Calculated properties

| compound | case | method | remark | core-level In 3d5/2 binding energy (from the vacuum level of the adsorbate-free surface, calibrated to one measured line) [eV] |
|---|---|---|---|---|
| α-cristobalite SiO2(101) with 4.9 single silanols per nm² | In atom (in C6H18ClInSbSi2; bonded to Cl and Sb, and to 2 O of the surface) of the adsorbed product of the step O-InCl2* + Sb(SiMe3)3 → O-InCl(Sb(SiMe3)2)* + SiMe3Cl (earlier: InCl3 monomer binds at O-H and loses Cl as HCl), coverage 0.61 per nm² | HSE06 ΔSCF on r²SCAN+rVV10 geometries | its lab check passed, but had no case like this; its calibration, in a metal, may not carry over; the product may have lower forms; less sure, as electrons probably drifted into a level that the hole pulls down | 450.81 |
| bare InP(110) | surface In atom (bonded to 3 P, and to N of the adsorbate; 0.4 Å below the adsorbate-free surface's top heavy atom) beside intact adsorbed pyridine, coverage 0.68 per nm² | PBEsol ΔSCF on r²SCAN+rVV10 geometries | its lab check passed, but had no case like this; its calibration, in a metal, may not carry over | 449.14 |
| surface-hydroxylated bixbyite-structured In2O3(111) bearing 3.4 bridge-bonded OH per nm² | In atom (in CH4InO; bonded to O and C, and to 2 O of the surface) of the adsorbed product of the step O-InMe2* + H2O → O-InMe(OH)* + CH4 (earlier: InMe3 binds at O-H and loses Me as CH4), adsorption density 0.56 nm⁻² | HSE06 ΔSCF on r²SCAN+rVV10 geometries | its lab check passed, but had no case like this; its calibration, in a metal, may not carry over; the product may have lower forms | 449.28 |
| GaN(0001) with H2O adsorbed on a quarter of the first-layer Ga atoms and OH on all the others | In atom (in C2H6In; bonded to 2 C, and to 2 O of the surface) of the adsorbed product of the step O-H* + InMe3 → O-InMe2* + CH4, adsorption density 0.95 nm⁻² | PBEsol ΔSCF on r²SCAN+rVV10 geometries | its lab check passed, but had no case like this; the slab has an unscreened polarization field; the surface is metastable, as it has a lower form; the slab's own field lowers the top's lines by roughly 0.2 eV against the substrate's; its calibration, in a metal, may not carry over; the product may have lower forms | 449.50 |